Computed values

Q: What does HSEsol give for the (100) surface of Cs2SnCl4Br2 (space group I4/mmm) (15.0 Å film)?
A: The theoretical E_g is 3.51 eV.